Calculated properties

[DD-r2SCANH with spin-orbit coupling] high-temperature cubic rubidium perchlorate: excess of the smallest direct bandgap over the fundamental bandgap at the DD-r2SCANH level = 0.00 eV